Relaxed structures from a DFT study of interstitial O near the interface of Al2O3 on Ga-terminated GaAs(001)

They can include metastable forms and reference structures, such as a clean host or a free molecule. Learned potentials proposed many of the starting structures, and made any amorphous part.

A periodic cell (Al56As48Ga56H2O96), relaxed in r2SCAN:
258
Lattice="11.3358 0 0 0 11.3358 0 -0.0466 0.1965 31.2178" pbc="T T T"
O 9.319 3.568 0.14
Ga 8.151 2.24 0.248
O 1.732 4.082 0.266
Ga 2.733 8.758 0.286
Ga 0.16 11.083 0.313
Ga 5.255 0.436 0.468
Ga 2.933 2.969 1.029
As 9.988 4.579 1.482
As 1.393 7.149 1.512
As 6.859 7.367 1.573
As 9.797 9.908 1.589
As 4.533 4.572 1.696
As 1.316 1.352 1.821
As 4.101 10.098 1.759
As 6.865 1.431 1.977
Ga 8.294 5.752 2.91
Ga 11.268 2.965 3.018
Ga 2.842 5.721 2.987
Ga 11.279 8.552 2.99
Ga 5.556 8.685 3.142
Ga 8.537 11.307 3.145
Ga 2.699 0.064 3.287
Ga 5.535 3.114 3.29
As 9.809 7.126 4.384
As 9.839 1.564 4.48
As 1.361 4.368 4.452
As 4.129 7.218 4.498
As 4.187 1.514 4.59
As 7.076 4.419 4.586
As 1.288 9.922 4.566
As 7.024 10.016 4.567
Ga 11.249 0.105 5.905
Ga 2.735 2.946 5.943
Ga 5.579 5.826 5.922
Ga 11.239 5.751 5.865
Ga 8.45 8.54 5.908
Ga 5.614 0.112 5.99
Ga 8.456 2.943 5.959
Ga 2.744 8.575 5.976
As 4.181 4.372 7.332
As 1.308 7.157 7.346
As 9.846 10.006 7.319
As 1.332 1.5 7.351
As 7.028 1.541 7.376
As 9.871 4.349 7.356
As 7.014 7.182 7.367
As 4.176 10.009 7.365
Ga 8.447 0.086 8.75
Ga 2.76 0.086 8.779
Ga 11.258 2.915 8.773
Ga 5.585 2.954 8.773
Ga 8.428 5.744 8.771
Ga 2.761 5.769 8.754
Ga 5.6 8.606 8.783
Ga 11.262 8.607 8.769
As 1.356 4.337 10.146
As 4.186 1.506 10.177
As 9.849 1.483 10.198
As 7.012 4.341 10.214
As 4.166 7.196 10.191
As 9.832 7.187 10.173
As 1.352 10.004 10.219
As 7.037 10.025 10.169
Ga 11.289 5.77 11.539
Ga 5.629 0.092 11.586
Ga 11.279 0.097 11.644
Ga 2.743 2.918 11.562
Ga 8.402 2.866 11.622
Ga 5.597 5.795 11.607
Ga 8.426 8.605 11.603
Ga 2.77 8.594 11.671
As 4.143 4.345 12.944
As 9.895 4.314 12.915
As 1.374 1.534 13.044
As 1.323 7.127 13.041
As 6.978 7.254 13.038
As 4.252 10.038 13.036
As 9.869 9.975 13.043
As 6.988 1.457 13.095
Ga 8.482 5.758 14.23
Ga 2.881 0.164 14.429
Ga 5.485 2.946 14.395
Ga 11.276 2.982 14.433
Ga 2.773 5.701 14.436
Ga 11.306 8.59 14.489
Ga 8.427 11.312 14.492
Ga 5.543 8.611 14.591
As 6.993 4.437 15.566
As 9.872 1.485 15.791
As 9.835 7.039 15.809
As 1.584 9.966 15.773
As 4.002 7.186 15.887
As 4.119 1.643 15.988
As 1.365 4.308 15.952
As 7.083 9.95 16.086
Ga 8.22 2.884 16.875
Ga 0.226 0.189 16.968
Ga 5.618 5.809 17.031
Ga 5.807 0.39 17.229
Ga 0.165 5.971 17.305
Ga 8.212 8.01 17.334
Ga 2.384 2.717 17.609
Ga 2.656 8.569 17.678
O 6.997 1.769 17.876
O 6.67 7.145 17.938
O 0.913 7.667 17.898
H 5.024 4.745 18.023
O 1.291 1.232 18.189
O 8.71 3.677 18.443
O 11.173 10.4 18.419
O 4.318 8.385 18.646
O 4.781 11.228 18.699
O 9.44 7.989 18.85
Al 11.111 8.693 18.797
O 11.264 5.071 18.906
O 2.826 3.871 19.026
O 2.322 9.966 19.221
Al 7.55 2.42 19.491
Al 5.825 7.618 19.525
Al 1.128 11.281 19.552
Al 10.027 3.878 19.667
Al 4.023 9.735 19.799
Al 5.211 0.774 20.124
O 6.387 3.763 20.063
Al 4.399 4.023 20.095
Al 1.386 4.746 20.11
O 4.954 6.045 20.21
O 6.927 0.744 20.309
O 9.135 2.313 20.321
O 1.929 6.576 20.277
O 0.344 3.167 20.354
O 7.342 6.926 20.39
O 6.069 9.303 20.425
Al 8.893 7.673 20.571
O -0.002 8.584 20.577
O 4.362 2.217 20.716
O 9.038 4.944 20.821
Al 7.206 5.213 20.772
O 10.91 11.266 20.764
O 1.872 0.874 20.998
Al 3.507 6.659 21.062
O 8.747 9.36 21.088
O 3.838 8.424 21.18
Al 7.338 10.486 21.189
O 4.281 11 21.202
Al 9.756 1.117 21.344
O 3.139 4.652 21.312
Al 0.621 7.075 21.387
O 0.305 5.309 21.617
Al 10.41 9.786 21.579
Al 0.922 2.202 21.663
Al 3.394 1.175 21.851
O 9.885 7.15 22.059
O 8.586 0.228 22.214
Al 5.024 9.264 22.258
Al 9.991 5.27 22.358
O 6.747 5.184 22.491
O 10.8 1.814 22.62
O 2.2 2.713 22.817
O 6.473 10.317 22.828
O 3.586 6.536 22.951
O 1.089 7.667 23.009
O 6.036 7.857 23.047
Al 3.037 4.459 23.073
O 6.676 2.075 23.217
O 9.056 3.825 23.236
O 10.778 9.651 23.315
Al 7.259 3.757 23.428
Al 5.423 6.148 23.381
O 4.007 0.842 23.491
O 3.718 9.4 23.629
Al 7.651 0.329 23.732
O 4.658 4.378 23.733
Al 10.698 7.61 23.804
Al 2.677 7.893 23.803
Al 9.841 2.431 23.975
O 10.63 5.819 24.002
Al 7.137 8.831 24.1
O 1.504 0.676 24.268
Al 5.359 1.637 24.285
O 1.956 4.44 24.512
O 8.255 10.167 24.529
Al 0.404 10.649 24.461
Al 3.086 10.896 24.489
Al 1.517 2.567 24.607
O 8.716 7.778 24.736
O 8.747 1.392 24.819
O 11.123 3.066 24.978
O 6.947 4.153 25.075
O 5.455 6.278 25.133
O 1.771 9.706 25.108
O 6.431 0.472 25.199
Al 10.805 4.792 25.371
O 2.319 7.179 25.482
Al 9.489 9.386 25.478
O 4.74 2.626 25.57
Al 5.139 4.448 25.582
O 11.027 8.148 25.56
O 6.112 8.955 25.641
O 10.614 10.782 25.775
Al 2.182 5.447 25.969
O 3.972 11.392 25.982
O 9.329 5.177 26.295
Al 1.342 8.45 26.288
Al 7.817 1.114 26.414
O 2.003 2.317 26.373
Al 5.87 7.354 26.403
Al 5.618 10.522 26.359
Al 8.994 7.13 26.51
Al 3.689 1.754 26.616
O 3.645 4.825 26.596
Al 7.623 4.433 26.676
O 0.563 5.229 26.715
O 7.957 2.729 27.095
O 7.366 6.671 27.141
O 8.934 8.935 27.084
O 5.942 4.619 27.325
Al 10.545 11.065 27.504
O 6.578 0.182 27.612
O 4.641 7.166 27.636
O 9.003 0.491 27.704
Al 0.821 2.323 27.785
O 2.155 8.913 27.867
O 4.839 9.802 27.874
O 0.686 0.571 27.997
O 9.981 6.939 27.996
O 10.624 3.222 28.061
Al 10.486 5.23 28.089
O 4.316 1.704 28.241
Al 4.465 5.37 28.173
Al 3.822 8.477 28.436
O 11.098 9.676 28.424
Al 8.928 2.891 28.551
O 8.498 4.684 28.671
Al 4.885 11.346 28.729
Al 9.704 8.591 28.76
Al 7.245 5.996 28.875
Al 1.44 10.347 28.903
O 1.842 2.826 29.131
O 2.983 5.413 29.066
Al 7.721 11.381 29.102
O 3.046 11.246 29.275
Al 3.108 1.685 29.558
O 0.133 5.387 29.595
O 5.65 5.602 29.608
O 8.519 9.876 29.652
O 8.242 1.756 29.768
Al 1.723 4.566 29.812
O 7.305 7.456 29.883
O 6.03 11.405 30.083
O 3.995 8.228 30.211
H 10.906 0.746 30.305
O 9.967 7.831 30.463
Ga 5.55 7.077 30.739
O 1.308 9.983 30.677
O 3.934 1.927 31.066
Ga 11.028 6.429 31.121
Ga 8.366 8.632 31.13

A periodic cell (Al56As48Ga56H2O96), relaxed in r2SCAN:
258
Lattice="11.3358 0 0 0 11.3358 0 -0.0466 0.1965 31.2178" pbc="T T T"
Ga 8.089 2.864 0.172
Ga 2.569 8.832 0.214
Ga 11.302 11.132 0.26
Ga 5.573 5.356 0.382
Ga 5.267 0.509 0.461
Ga 2.849 2.983 0.868
As 9.79 4.347 1.369
As 1.252 7.169 1.478
As 6.865 7.203 1.528
As 9.705 9.897 1.608
As 4.065 10.117 1.693
As 1.236 1.42 1.759
As 6.958 1.533 1.842
As 4.289 4.358 2.131
Ga 8.406 5.777 2.877
Ga 11.168 3.008 2.96
Ga 11.215 8.59 2.973
Ga 5.556 8.673 3.008
Ga 8.457 0.033 3.081
Ga 2.646 5.882 3.057
Ga 2.692 0.124 3.193
Ga 5.7 2.925 3.4
As 9.825 7.146 4.416
As 9.823 1.558 4.463
As 1.289 4.363 4.453
As 4.143 7.253 4.468
As 1.291 9.976 4.516
As 6.991 10.007 4.507
As 4.158 1.489 4.628
As 7.136 4.446 4.575
Ga 11.231 0.124 5.879
Ga 2.706 2.973 5.928
Ga 5.575 5.825 5.883
Ga 11.218 5.775 5.889
Ga 2.74 8.63 5.934
Ga 8.424 8.563 5.872
Ga 5.596 0.071 5.976
Ga 8.462 2.961 5.958
As 1.332 1.499 7.339
As 7.034 1.524 7.345
As 4.188 4.373 7.307
As 1.337 7.173 7.32
As 7.013 7.179 7.343
As 9.848 10.003 7.296
As 9.882 4.341 7.371
As 4.178 9.996 7.381
Ga 8.456 0.095 8.734
Ga 5.592 2.952 8.746
Ga 2.772 5.786 8.741
Ga 11.268 8.617 8.749
Ga 2.756 0.095 8.774
Ga 11.265 2.918 8.783
Ga 8.417 5.754 8.767
Ga 5.604 8.597 8.782
As 1.384 4.334 10.133
As 4.209 1.502 10.16
As 9.866 1.474 10.195
As 7.024 4.325 10.2
As 4.184 7.185 10.191
As 9.856 7.178 10.152
As 1.364 9.998 10.21
As 7.06 10.017 10.154
Ga 11.305 5.769 11.537
Ga 5.648 0.092 11.579
Ga 11.294 0.094 11.65
Ga 2.766 2.917 11.559
Ga 8.419 2.867 11.626
Ga 5.613 5.791 11.61
Ga 8.448 8.609 11.595
Ga 2.781 8.594 11.674
As 4.169 4.334 12.937
As 9.922 4.307 12.912
As 1.399 1.528 13.037
As 1.345 7.117 13.037
As 7.011 7.246 13.021
As 4.278 10.032 13.021
As 9.896 9.965 13.043
As 7.016 1.448 13.088
Ga 8.512 5.761 14.241
Ga 2.91 0.16 14.437
Ga 5.509 2.942 14.4
Ga 11.306 2.984 14.445
Ga 2.801 5.7 14.447
Ga -0.014 8.579 14.508
Ga 8.451 11.306 14.504
Ga 5.569 8.61 14.588
As 7.015 4.441 15.556
As 9.902 1.484 15.79
As 9.854 7.036 15.827
As 1.609 9.957 15.771
As 4.03 7.199 15.867
As 4.141 1.648 15.979
As 1.388 4.313 15.96
As 7.105 9.946 16.084
Ga 8.255 2.905 16.887
Ga 0.255 0.188 16.986
Ga 5.634 5.819 17.037
Ga 5.845 0.408 17.224
Ga 0.189 5.976 17.343
Ga 8.221 8.005 17.367
Ga 2.401 2.724 17.64
Ga 2.635 8.619 17.754
O 7.029 1.787 17.859
O 6.674 7.145 17.946
O 0.911 7.69 17.905
H 5.034 4.75 17.995
O 1.317 1.23 18.193
O 8.741 3.715 18.435
O 11.201 10.396 18.42
O 4.319 8.387 18.609
O 4.798 11.265 18.67
Al 11.11 8.697 18.838
O 11.287 5.079 18.929
O 9.439 7.993 18.868
O 2.862 3.888 19.013
O 2.36 9.986 19.228
Al 7.557 2.422 19.499
Al 5.824 7.604 19.554
Al 1.135 11.286 19.587
Al 10.058 3.864 19.678
Al 4.101 9.747 19.785
Al 5.216 0.806 20.109
O 6.409 3.77 20.071
Al 4.385 4.054 20.145
Al 1.403 4.759 20.173
O 4.903 6.029 20.222
O 6.93 0.767 20.291
O 9.162 2.29 20.271
O 1.884 6.623 20.299
O 6.119 9.323 20.316
O 0.366 3.163 20.356
O 7.347 6.885 20.397
Al 8.884 7.672 20.598
O 0.006 8.612 20.603
O 4.359 2.237 20.717
Al 7.269 5.172 20.818
O 10.908 11.273 20.755
O 9.076 4.895 20.853
O 1.865 0.891 21.018
Al 3.465 6.693 21.071
O 3.926 8.428 21.137
O 8.748 9.352 21.118
Al 7.335 10.49 21.178
O 4.298 11.012 21.159
Al 9.757 1.125 21.347
O 3.05 4.658 21.305
Al 0.575 7.076 21.444
Al 10.41 9.808 21.609
Al 0.917 2.223 21.704
O 0.333 5.28 21.668
Al 3.401 1.166 21.835
O 9.921 7.114 22.026
O 8.574 0.237 22.199
Al 5.011 9.252 22.318
Al 10.011 5.237 22.407
O 6.803 5.195 22.529
O 10.778 1.829 22.618
O 6.466 10.314 22.802
O 2.166 2.763 22.857
O 3.531 6.56 22.933
O 6.065 7.856 23.012
Al 2.953 4.528 23.104
O 1.057 7.662 23.059
O 6.694 2.085 23.239
O 9.045 3.826 23.295
Al 5.407 6.173 23.314
O 10.786 9.71 23.326
O 4.008 0.785 23.441
Al 7.259 3.772 23.518
O 4.651 4.378 23.544
O 3.718 9.359 23.631
Al 7.686 0.35 23.75
Al 10.653 7.598 23.849
Al 2.63 7.868 23.914
Al 9.866 2.442 24.017
O 10.65 5.801 24.027
Al 7.184 8.833 24.077
Al 5.358 1.557 24.243
O 1.535 0.667 24.291
O 8.268 10.188 24.523
Al 0.417 10.66 24.492
Al 3.085 10.866 24.483
O 8.835 7.832 24.595
Al 1.584 2.606 24.657
O 2.083 4.45 24.687
O 8.764 1.4 24.848
O 11.187 3.064 24.954
O 1.774 9.64 25.047
O 5.274 6.275 25.055
O 6.443 0.469 25.198
O 6.825 4.184 25.158
Al 5.029 4.42 25.321
O 4.672 2.608 25.426
Al 10.915 4.783 25.407
Al 9.506 9.405 25.474
O 2.324 7.128 25.597
O 11.025 8.155 25.578
O 6.128 8.946 25.589
O 10.626 10.796 25.821
O 4.003 11.383 25.941
O 9.413 5.105 26.311
Al 5.887 7.311 26.319
Al 1.323 8.431 26.3
Al 7.778 1.168 26.439
O 2.041 2.277 26.399
Al 2.305 5.432 26.404
Al 5.652 10.495 26.367
Al 9.045 7.103 26.461
Al 3.73 1.742 26.582
O 3.908 4.703 26.638
O 7.416 6.532 26.615
Al 7.606 4.617 26.737
O 0.58 5.125 26.805
O 8.901 8.906 27.044
O 7.878 2.797 27.061
O 6.62 0.175 27.615
O 4.672 7.228 27.587
Al 10.522 11.098 27.558
O 9.019 0.631 27.8
Al 0.847 2.305 27.776
O 2.102 9.024 27.79
O 4.825 9.825 27.848
O 6.18 4.788 27.881
O 10.05 6.931 27.94
O 0.689 0.565 28.041
O 10.644 3.103 28.015
Al 10.374 5.163 28.091
O 4.372 1.71 28.199
Al 4.481 5.512 28.204
O 2.635 5.645 28.382
Al 3.766 8.507 28.396
Al 8.951 2.755 28.464
O 11.012 9.703 28.489
Al 9.664 8.527 28.724
Al 4.855 11.332 28.733
O 8.676 4.563 28.755
Al 1.427 10.371 28.903
O 1.9 2.914 29.072
Al 7.694 11.434 29.193
Al 7.043 5.402 29.347
O 3.031 11.323 29.277
Al 3.15 1.751 29.497
O 7.494 7.08 29.535
Al 1.732 4.723 29.554
O 0.055 5.31 29.613
O 8.366 9.802 29.642
O 8.253 1.88 29.883
O 5.076 5.699 29.878
O 3.533 8.465 30.086
O 6.002 11.454 30.084
H 10.679 0.881 30.345
O 9.909 7.827 30.5
O 1.177 10.154 30.696
Ga 8.038 8.271 30.776
O 6.987 4.487 30.93
O 3.942 2.006 31.036
Ga 10.839 6.322 31.096
O 2.179 4.596 31.188

A periodic cell (Al56As48Ga56H2O96), relaxed in r2SCAN:
258
Lattice="11.3358 0 0 0 11.3358 0 -0.0466 0.1965 31.2178" pbc="T T T"
Ga 8.023 2.87 0.148
O 1.938 4.319 0.123
Ga 5.344 5.178 0.188
Ga 2.565 8.814 0.212
Ga 11.266 11.074 0.251
Ga 5.25 0.49 0.478
Ga 2.755 2.933 0.905
As 9.74 4.349 1.315
As 6.701 7.102 1.417
As 1.223 7.173 1.482
As 9.62 9.83 1.547
As 4.041 10.097 1.697
As 1.171 1.344 1.767
As 6.934 1.529 1.84
As 4.233 4.315 2.13
Ga 8.296 5.757 2.806
Ga 11.105 2.983 2.917
Ga 2.602 5.857 3.045
Ga 5.521 8.606 2.977
Ga 11.146 8.581 2.956
Ga 8.444 11.334 3.05
Ga 2.645 0.08 3.202
Ga 5.653 2.895 3.398
As 9.783 1.533 4.445
As 1.231 4.333 4.421
As 9.75 7.11 4.369
As 4.096 7.225 4.462
As 1.239 9.931 4.512
As 6.951 9.973 4.465
As 4.112 1.454 4.619
As 7.095 4.419 4.558
Ga 8.379 8.54 5.847
Ga 11.193 0.104 5.87
Ga 8.423 2.935 5.944
Ga 2.657 2.951 5.908
Ga 5.535 5.8 5.873
Ga 11.158 5.75 5.855
Ga 2.692 8.595 5.933
Ga 5.558 11.369 5.957
As 1.294 1.477 7.329
As 6.995 1.491 7.326
As 4.145 4.346 7.291
As 1.283 7.138 7.305
As 6.976 7.157 7.328
As 9.808 9.976 7.278
As 9.84 4.318 7.358
As 4.14 9.965 7.368
Ga 8.42 0.071 8.724
Ga 5.554 2.926 8.732
Ga 2.731 5.761 8.729
Ga 11.229 8.594 8.737
Ga 2.723 0.074 8.765
Ga 11.23 2.9 8.773
Ga 8.383 5.735 8.756
Ga 5.569 8.573 8.775
As 1.35 4.312 10.128
As 9.821 7.158 10.146
As 7.027 9.994 10.146
As 4.178 1.479 10.153
As 9.832 1.453 10.183
As 6.989 4.304 10.186
As 4.148 7.162 10.18
As 1.33 9.976 10.198
Ga 11.277 5.754 11.533
Ga 5.621 0.074 11.575
Ga 11.265 0.076 11.641
Ga 2.737 2.9 11.555
Ga 8.389 2.851 11.616
Ga 5.583 5.772 11.602
Ga 8.419 8.59 11.592
Ga 2.752 8.576 11.665
As 4.142 4.319 12.934
As 9.893 4.292 12.905
As 1.372 1.511 13.031
As 1.319 7.103 13.033
As 6.981 7.228 13.017
As 9.869 9.95 13.037
As 4.251 10.014 13.016
As 6.991 1.433 13.082
Ga 8.489 5.749 14.239
Ga 2.887 0.148 14.432
Ga 5.488 2.932 14.397
Ga 11.281 2.972 14.44
Ga 2.779 5.689 14.447
Ga 11.301 8.569 14.504
Ga 8.431 11.295 14.499
Ga 5.545 8.596 14.587
As 6.994 4.429 15.557
As 9.881 1.472 15.788
As 9.835 7.026 15.824
As 1.59 9.947 15.768
As 4.01 7.184 15.874
As 4.122 1.635 15.974
As 1.364 4.302 15.956
As 7.086 9.936 16.079
Ga 8.241 2.899 16.888
Ga 0.241 0.184 16.983
Ga 5.623 5.813 17.044
Ga 5.834 0.404 17.22
Ga 0.176 5.974 17.342
Ga 8.21 8.001 17.367
Ga 2.389 2.72 17.634
Ga 2.629 8.611 17.751
O 7.014 1.785 17.865
O 0.899 7.687 17.902
H 5.032 4.74 18.008
O 6.666 7.139 17.95
O 1.305 1.227 18.188
O 8.734 3.709 18.435
O 11.192 10.395 18.42
O 4.319 8.39 18.608
O 4.797 11.259 18.67
Al 11.102 8.698 18.837
O 11.278 5.079 18.93
O 9.429 7.999 18.869
O 2.855 3.886 19.003
O 2.353 9.985 19.223
Al 7.554 2.423 19.502
Al 5.822 7.607 19.559
Al 1.128 11.287 19.584
Al 10.053 3.861 19.679
Al 4.092 9.749 19.782
Al 5.217 0.804 20.106
O 6.409 3.773 20.08
Al 4.382 4.054 20.134
Al 1.397 4.76 20.169
O 4.903 6.031 20.221
O 6.931 0.768 20.299
O 9.159 2.288 20.272
O 1.878 6.626 20.295
O 6.121 9.323 20.333
O 0.363 3.165 20.356
O 7.346 6.888 20.401
Al 8.879 7.683 20.601
O 0.005 8.615 20.601
O 4.358 2.236 20.708
Al 7.271 5.175 20.825
O 10.905 11.275 20.754
O 9.074 4.889 20.858
O 1.862 0.892 21.015
Al 3.461 6.695 21.062
O 3.926 8.428 21.133
O 8.75 9.36 21.127
Al 7.337 10.497 21.193
O 4.298 11.011 21.155
Al 9.755 1.125 21.349
O 3.044 4.659 21.289
Al 0.57 7.078 21.443
Al 10.417 9.81 21.613
Al 0.917 2.226 21.705
O 0.331 5.282 21.672
Al 3.399 1.165 21.828
O 9.92 7.119 22.022
O 8.576 0.245 22.215
Al 5.017 9.255 22.312
Al 10.007 5.245 22.408
O 6.821 5.208 22.542
O 10.777 1.83 22.616
O 6.471 10.317 22.817
O 2.17 2.769 22.852
O 3.533 6.561 22.92
O 6.072 7.862 23.02
Al 2.958 4.529 23.084
O 1.057 7.667 23.056
O 6.699 2.085 23.242
O 9.041 3.832 23.313
Al 5.409 6.184 23.309
O 10.794 9.723 23.331
O 4.012 0.773 23.429
Al 7.253 3.772 23.522
O 4.665 4.384 23.501
O 3.72 9.36 23.623
Al 7.699 0.359 23.771
Al 10.66 7.61 23.859
Al 2.637 7.871 23.899
Al 9.877 2.446 24.015
O 10.638 5.812 24.028
Al 7.192 8.842 24.086
Al 5.36 1.54 24.234
O 1.545 0.682 24.296
O 8.277 10.196 24.544
Al 0.424 10.676 24.498
Al 3.093 10.867 24.482
O 8.845 7.84 24.604
Al 1.606 2.622 24.667
O 2.149 4.45 24.693
O 8.768 1.425 24.869
O 11.204 3.083 24.932
O 5.247 6.272 25.057
O 1.781 9.659 25.053
O 6.454 0.487 25.215
O 6.781 4.166 25.168
Al 4.98 4.408 25.277
O 4.642 2.602 25.384
Al 10.862 4.781 25.403
Al 9.519 9.413 25.498
O 2.352 7.15 25.579
O 11.043 8.173 25.585
O 6.129 8.942 25.596
O 10.635 10.819 25.832
O 4.022 11.377 25.939
O 9.376 5.094 26.321
Al 5.876 7.308 26.323
Al 1.348 8.442 26.301
O 2.068 2.287 26.405
Al 2.314 5.456 26.405
Al 5.674 10.497 26.38
Al 7.792 1.205 26.464
Al 9.041 7.092 26.466
Al 3.749 1.734 26.581
O 7.404 6.523 26.599
Al 7.573 4.627 26.707
O 3.945 4.669 26.664
O 0.565 5.147 26.748
O 7.899 2.843 27.111
O 8.901 8.89 27.052
Al 10.575 11.165 27.564
O 6.672 11.499 27.62
O 4.746 7.203 27.666
O 9.07 0.699 27.813
Al 0.944 2.363 27.831
O 2.129 9.048 27.791
O 10.039 6.921 27.946
O 4.839 9.815 27.858
O 10.723 3.115 28.021
O 6.256 4.858 28.045
O 0.744 0.612 28.076
Al 10.526 5.177 28.115
O 4.435 1.693 28.183
Al 4.471 5.473 28.206
O 2.576 5.8 28.226
Al 3.771 8.484 28.404
Al 9.039 2.728 28.477
O 11.037 9.739 28.466
Al 9.704 8.552 28.715
Al 4.864 11.313 28.752
O 8.875 4.54 28.893
Al 1.464 10.402 28.906
O 2.052 3.014 29.062
Al 7.707 11.437 29.211
O 3.065 11.354 29.3
Al 7.362 5.373 29.35
Al 3.236 1.8 29.502
Al 2.028 4.875 29.645
O 0.249 5.415 29.575
O 8.381 9.794 29.625
O 7.348 7.054 29.66
O 8.257 1.879 29.885
O 4.224 5.163 29.95
O 3.543 8.413 30.097
O 6.012 11.447 30.098
H 10.655 0.827 30.33
O 9.896 7.787 30.457
O 1.185 10.136 30.682
O 6.854 4.461 30.814
Ga 8.063 8.286 30.814
O 3.941 2.009 31.081
Ga 10.902 6.298 31.056
